Simulation summary

1. V_O with added F near the a-SiO2/a-InGaZnO4 interface, 0.1 Å into the amorphous SiO2 from interface 2: HSE06 hybrid DFT (remark: one site in one model; one charge is only metastable; the glass itself may hold the carrier; this method missed its lab check) trap energy ET − EV for the +1/0 transition, with respect to the a-InGaZnO4 valence band 3.39 eV, trap energy ET − EV for the +1/-1 transition, with respect to the a-InGaZnO4 valence band 2.86 eV